DFT results

When interstitial W diffusion in diamond (C) (path: the lowest for long-range travel, charge 0) is calculated with r²SCAN (remark: a rival form or path lies close; it may have changed its form; this method missed its lab check), the migration barrier at -2% biaxial strain in the (001) plane in the most favourable orientation is 4.302 eV. We ran r²SCAN on substitutional hydrogen on an oxygen site (H_O) in amorphous InGaZnO4 (defect charge +1, H lying 2.56 Å from the closest O and bound to Ga at 1.73 Å and to In at 2.11 and 2.45 Å) (remark: a learned potential made the glass; this method's wavenumbers just missed their lab check) and found that its highest harmonic wavenumber of H is 1402 cm-1 and its Bader charge of H is -0.51 e. When the reaction CO* → C* + O* on Mo(110) is calculated with harmonic transition-state theory on optB88-vdW//rev-vdW-DF2 (remark: the same calculation in rev-vdW-DF2 missed its lab check on barriers), the log10 of the forward rate constant in s⁻¹ (200 °C) is 4.0, the log10 of the forward rate constant in s⁻¹ (300 °C) is 5.4, the log10 of the forward rate constant in s⁻¹ (400 °C) is 6.4, the log10 of the backward rate constant in s⁻¹ (300 °C, per site at unit coverages) is -8.8 and the log10 of the reaction probability per collision from the gas (300 °C) is 0.0. When the dissociation of MnH(CO) into Mn(CO) and H in the gas phase is calculated with CCSD(T)//ωB97X-D3(BJ) (remark: not checked against measurements; spin-contaminated; a ligand is only loosely held, with no true bond), the bond dissociation energy at 0 K is 2.04 eV. We ran RPBE ΔSCF on r²SCAN+rVV10 geometries on a C atom (bonded to O and Co, and to 3 Rh of the surface; one of 2 alike) of intact adsorbed dicobalt hexacarbonyl tert-butylacetylene on clean Rh(111) surface (1.01 nm⁻² coverage) (remark: not checked against measurements; at best metastable, as a reacted form is lower) and found that its core-level C 1s binding-energy shift (relative to C bonded to O and Co in gaseous CCTBA, after adding the adsorbate-free surface's work function) is -2.45 eV. We ran r²SCAN+rVV10 on the reaction Si-F + HF → Si-F + HF of one molecule with one Si-F bond in fluorosilicate glass (SiOF) with 7% F (modelled as Si36F8O68) (at one 1.58 Å bond picked for a low transition state, with the attacked Si bonded to F at 1.58, O at 1.60, O at 1.61 and O at 1.61 Å, and the leaving F to Si at 1.58 Å, the 1st of 2 such, before the molecule comes) (remark: the glass is a bond-switching model) and found that its Bader charge of the attacked Si is 3.28 e and its Bader charge of the leaving F is -0.84 e. We ran LDA on a 5-layer stack of H-MoTe2 in AbA BcB CaC AbA BcB stacking (sites labeled bottom to top, uppercase for anions and lowercase for cations) (remark: not checked against measurements; the LDA lacks long-range dispersion) and found that its interlayer binding energy (per interface) is 13.65 meV/Å². We ran r²SCAN-D4//ωB97X-D3(BJ) on the gas-phase ligand exchange Ir(acac)(CO)2 + Al(CH3)3 → Ir(CH3)(CO)2 + Al(acac)(CH3)2 (acac: acetylacetonate) (remark: not checked against measurements) and found that its reaction enthalpy at 298 K is -26.4 kJ/mol. We ran RPBE//rev-vdW-DF2 on the reaction 6 Mo(s) + AlH3(N(CH3)3)(g) → 3 Mo2C(s) + AlN(s) + 6 H2(g) (remark: this method missed its lab check, putting depositions too far uphill) and found that its electronic reaction energy is -2.32 eV, its reaction free energy with each gas at 1 bar (200 °C) is -6.00 eV, its reaction free energy with each gas at 1 bar (300 °C) is -6.54 eV and its reaction free energy with each gas at 1 bar (400 °C) is -7.11 eV. When the gas-phase dissociative electron attachment e⁻ + tBu-dad → (CH3)3CNCHCHN⁻ + tBu (parent molecule: 1,4-di-tert-butyl-1,4-diazabutadiene) is calculated with r²SCAN-D4//ωB97X-D3(BJ) (remark: not checked against measurements), the thermochemical threshold energy at 0 K is 1.92 eV. When ZnO in the P63mc structure containing 5.9×10²⁰ indium impurities per cubic centimeter on 1.39% of the zinc lattice positions (non-SOC calculation, ordered array of neutral impurities, host at its undoped r2SCAN lattice constants) is calculated with r²SCAN (remark: not checked against measurements), the band velocity relative to the undoped band's (corrected for the array's band folding, at the Fermi surface) is 0.99, the spectral weight kept by the unfolded band (at the Fermi surface) is 95 %, the share of the band on In (at the Fermi surface) is 4.9 % and the share of the band on the replaced atom before doping (at the Fermi surface) is 0.6 %. We ran ωB97X-D3(BJ) on gaseous MoF5⁻ (triplet, anion of: molybdenum pentafluoride) and found that its zero-point energy is 0.270 eV, its lowest harmonic wavenumber is 137 cm-1 and its highest harmonic wavenumber is 670 cm-1. We ran PBE0-D3(BJ)//ωB97X-D3(BJ) on the gas-phase reaction e + YI2 → YI + I⁺ + 2e (remark: not checked against measurements; includes a large, rough spin-orbit shift) and found that its thermochemical threshold energy at 0 K is 14.15 eV. We ran PBEsol + defect scattering theory on a Cu dopant on an Al site in IrAl (space group Pm-3m, #221) (remark: not checked against measurements; may not be converged with the cell's size; spin-orbit coupling would change it) and found that its residual resistivity in the dilute limit is 6.95 μΩ cm per at.%. We ran r²SCAN on the Mn_Al + O_i defect complex in Al (space group Fm-3m, #225) (108 atoms in the defect-free supercell) (remark: not checked against measurements; may not be converged with the k-mesh) and found that its binding energy (of the most stable configuration found, positive if they attract) is 0.038 eV. When the reaction [C4H9S]* + Ru(tmm)(CO)3 → [C4H9S]Ru(tmm)(CO)2* + CO (Ru(tmm)(CO)3 = tricarbonyl(trimethylenemethane)ruthenium) at a full inhibitor layer of butanethiol (bound by BuSH + OH* → C4H9S* + H2O; 3.8 per nm²), less one molecule per cell, on disordered RuO2/Ru(0001) with 3.8 OH nm⁻², a stand-in for ruthenium's native oxide (supercell area of 1.57 nm²) is calculated with r²SCAN+rVV10 (remark: not checked against measurements; its electronic state is in doubt; one patch of a glass that a learned potential made; the reference layer relaxed to a lower form), the reaction energy (from the separated reactants to the adsorbed products) is 0.68 eV and the reaction energy (from the separated reactants to the separated products) is 0.94 eV. When a Ga atom (bonded to 4 O at 1.87 to 1.91 Å) in amorphous Ga2O3 (a-Ga2O3) (defect-free, melt-quenched sample 3) is calculated with LAK on r²SCAN geometries (remark: such values missed their lab check; a learned potential made the glass), the quadrupole coupling C_Q of ⁷¹Ga is 12.8 MHz. When a Si dangling bond (backed by three N) near the interface of Si3N4 on the polar faces of Al0.25Ga0.75N (1.0 Å into the amorphous Si3N4 from interface 2, the N face, (000-1), of Al0.25Ga0.75N against Si3N4, total charge 0, reaction: among the atoms of Si• + HCl, a step that breaks N-Si and Si-H and forms N-H and Si-Cl) is calculated with r²SCAN + harmonic transition-state theory (remark: one path at one site in one model; a more direct path may be much lower; only H's modes are counted; no tunnelling; not checked against measurements), the kinetic isotope effect on the forward rate, hydrogen over deuterium (at 125 °C) is 1.8 and the kinetic isotope effect on the forward rate, hydrogen over deuterium (at 400 °C) is 1.5. We ran HSE06 on a pair made of the Si self-interstitial and a substitutional Sn dopant in c-Si (charge +1, spin 1/2, about Cs symmetry, nucleus: Si with 5 Si at 2.34 to 2.45 Å, 2.44 Å from the atom with the most spin) (remark: this charge is never the stable one) and found that its net spin on the atom (in its Voronoi cell) is 0.050 electrons, its net s spin on the atom (in its PAW sphere) is 0.005 electrons, its net p spin on the atom (in its PAW sphere) is 0.009 electrons and its net d spin on the atom (in its PAW sphere) is 0.004 electrons. When aqueous [In(C2H3N3)(OH)(H2O)4]²⁺ (octahedral, singlet, ligand bound by 1 ring N, protonated at ring N; ligand, in any protonation state: 1,2,3-triazole) is calculated with ωB97M-V/SMD//B3LYP-D4 with no outer waters, the HOMO energy is -10.559 eV, the LUMO energy (may be a diffuse state) is 0.041 eV, the continuum solvation energy is -883.1 kJ/mol and the dipole moment (about the center of mass) is 7.91 D. We ran HSE06 on O vacancy with added H near the amorphous Al2O3/amorphous InGaZn4O7 interface (at a depth of 0.2 Å in amorphous InGaZn4O7 from interface 2) (remark: one site in one model; the passivant doesn't stay bonded at the defect) and found that its net spin moment (charge state +1) is 0.00 μB, its length of the H atom's shortest bond, to O (charge state +1) is 0.963 Å and its intrinsic atomic orbital (IAO) charge of the H atom (charge state +1) is 0.40 e. When an oxygen–magnesium divacancy in periclase (MgO) (charge 0, atom: Mg with 6 O at 1.98 to 2.12 Å, 4.2 Å from the defect) is calculated with r²SCAN, the Bader charge of Mg (ground state) is 1.66 e and the change in the Bader charge of Mg (from the perfect crystal) is -0.01 e. When a surface Ti atom (bonded to 5 N, and to C of the adsorbate; 0.2 Å above the adsorbate-free surface's top heavy atom) beside intact adsorbed tricarbonyl(1,3-cyclohexadiene)ruthenium on bare TiN(100) surface (0.86 nm⁻² coverage) is calculated with r²SCAN on r²SCAN+rVV10 geometries, the Bader charge of Ti (ground state) is 1.82 e and the Bader charge of Ti (with the core hole, counting its charge) is 1.44 e. We ran r²SCAN+rVV10 on GaN:B (20.8 cat%), layered hexagonal structure with the layers fixed flat (stress-free, Ga38B10N48 SQS supercell, one configuration) (remark: not checked against measurements) and found that its energy relative to the wurtzite phase is 407.8 meV per formula unit. We ran B2GP-PLYP-D3(BJ)//ωB97X-D3(BJ) on gaseous MgHEt (name: ethylhydridomagnesium) (remark: not checked against measurements) and found that its vertical ionization energy is 8.56 eV and its adiabatic ionization energy is 7.94 eV. When N2/Ru(0001), clean surface (intact molecule, surface coverage 0.99 nm^-2) is calculated with rev-vdW-DF2 (remark: the same calculation in r2SCAN+rVV10 missed its lab check), the adsorption energy (negative if bound) is -0.74 eV. When the reaction Cl* + H* → HCl(g) (recombinative desorption) at neighbouring atoms of two dimers in one row (Si-Cl and Si-H) on otherwise clean silicon(001)-2×1 with one gallium atom in the nearest like top site not bonded to the site (surface supercell of 2.36 nm²) is calculated with RPBE//r²SCAN+rVV10 (remark: r2SCAN+rVV10 missed its lab check on barriers; the saddle may be that of another motion), the activation barrier is 2.09 eV, the reverse barrier (from the adsorbed products) is 0.11 eV and the overall barrier (largest rise from any state to a later one, desorption included) is 2.09 eV. When the aqueous cleavage of the Si-O bond of Si(NHSiH3)(OSiH3)(OH)-OSiH3 (a cluster model of silicon oxynitride) by F⁻ (3 further explicit waters, etchant at 1 mol/L, associative path) is calculated with PBE0-D3(BJ)/SMD//B3LYP-D4 (remark: this method missed its lab check), the Gibbs energy barrier at 25 °C (largest rise from the reactants or any minimum reached first) is 70.3 kJ/mol and the log10 of the Eyring rate per bond in s⁻¹ (25 °C, 1 mol/L of etchant) is 0.5. We ran optB88-vdW//r²SCAN+rVV10 on the reaction O-H* + Ru(dmbd)(CO)3 → O-Ru(CO)3(dmbd·H)* (Ru(dmbd)(CO)3 = tricarbonyl(2,3-dimethylbutadiene)ruthenium) at a full inhibitor layer of trimethoxy(propyl)silane (bound by Si(nPr)(OMe)3 + H* → SiC5H13O2* + CH4O; 2.8 per nm²), less one molecule per cell, on a-SiO2 slab with 4.1 surface OH per nm² (supercell area of 1.45 nm²) (remark: not checked against measurements; one patch of a glass that a learned potential made; the slab has a lower form) and found that its reaction energy (from the separated reactants to the adsorbed products) is -0.10 eV. When the aqueous equilibrium [TaF(OH)5]⁻ ⇌ [TaOF(OH)4]²⁻ + H⁺ is calculated with r²SCAN-D4/SMD//B3LYP-D4 with 12 explicit outer waters (remark: the same calculation in ωB97M-V/SMD missed its lab check; the method's mean absolute error on like measurements is 2.6 log units), the pKa at 25 °C is 4.8. When the gas-phase reaction Pb(NEt2)4 → PbH(NEt2)3 + EtN=CHMe is calculated with r²SCAN-D4//PBE0-D3(BJ) (remark: not checked against measurements), the reaction enthalpy at 298 K is 59.0 kJ/mol. When the gas-phase dissociative ionization e⁻ + ZrCl3(OSiMe3) → ZrCl3 + OSiMe3⁺ (rearranged) + 2 e⁻ is calculated with ωB97M-V//ωB97X-D3(BJ) (remark: not checked against measurements), the thermochemical threshold energy at 0 K is 11.71 eV.